{"compound": "Cs₅AuAs₂", "space_group": "R3̄m, #166", "system": "(112̄0) surface, 9.2 Å thick film", "method": "HSE12", "conduction band minimum below the vacuum level [eV]": 1.66}
{"compound": "LiSnBr3", "space_group": "R3c", "system": "(11-20) surface, 7.2 Å film", "method": "HSE06 hybrid DFT", "conduction band minimum below the vacuum level [eV]": 2.89}
{"compound": "Pb4CdS5", "space_group": "Immm", "system": "(100) surface, 8.2 Å film", "method": "HSE06 hybrid DFT", "remark": "doubtful: the cells may differ in a second way, such as a distortion that only some of them made, so their differences needn't come from the stated change", "conduction band minimum below the vacuum level [eV]": 3.05}
{"compound": "Sr₂SeBr₂", "space_group": "R3̄m, #166", "system": "2D form, 1 ML", "method": "HSE06+D3", "conduction band minimum below the vacuum level [eV]": 2.91}
{"compound": "Cs₄TeHI", "space_group": "I4mm, #107", "system": "(100) surface, 5.6 Å thick film", "method": "GGA-PBEsol", "conduction band minimum below the vacuum level [eV]": 0.91}
{"compound": "ZrTiSe₄", "space_group": "C2/m, #12", "system": "2D form, number of layers: 2", "method": "r2SCAN+D3(BJ)", "conduction band minimum below the vacuum level [eV]": 5.47}
{"compound": "Cd₂HgSSe₂", "space_group": "P3m1, #156", "system": "(112̄0) surface, 6.4 Å thick film", "method": "vdW-DF-cx", "conduction band minimum below the vacuum level [eV]": 4.44}
{"compound": "GaNbO4", "space_group": "I41md", "system": "(110) surface, 9.3 Å film", "method": "r2SCAN meta-GGA", "conduction band minimum below the vacuum level [eV]": 5.21}
{"compound": "MgAc₂O₄", "space_group": "I4/mmm, #139", "system": "(100) surface, 3.9 Å thick film", "method": "GGA-PBEsol", "conduction band minimum below the vacuum level [eV]": 1.54}
{"compound": "Cu2GeSe3", "space_group": "Cmc21", "system": "(110) surface, 11.7 Å film", "method": "r2SCAN meta-GGA", "conduction band minimum below the vacuum level [eV]": 4.39}
{"compound": "BaZnO₂ (barium zinc oxide)", "space_group": "Pna2₁, #33", "system": "(100) surface, 15.8 Å thick film", "method": "GAM", "conduction band minimum below the vacuum level [eV]": 0.99}
{"compound": "Pb₃SnSSe₃", "space_group": "Cm, #8", "system": "(010) surface, 4.2 Å thick film", "method": "HSE12+SOC", "conduction band minimum below the vacuum level [eV]": 3.29}
{"compound": "alpha-gallium sesquioxide", "system": "(112̄0) surface, 5.0 Å thick film", "method": "r2SCAN meta-GGA", "conduction band minimum below the vacuum level [eV]": 5.02, "experiment": "Ga2O3 (C2/m): electron affinity 4 eV"}
{"compound": "Cu₂ZrSSeTe", "space_group": "C2/m, #12", "system": "(001) surface, 21.1 Å thick film", "method": "HSEsol", "conduction band minimum below the vacuum level [eV]": 3.71}
{"compound": "MgPb2Se3", "space_group": "P-3m1", "system": "(10-10) surface, 10.8 Å film", "method": "SG4", "conduction band minimum below the vacuum level [eV]": 3.67}
{"compound": "K₆AsBi", "space_group": "P6̄m2, #187", "system": "(112̄0) surface, 5.9 Å thick film", "method": "HISS", "conduction band minimum below the vacuum level [eV]": 1.65}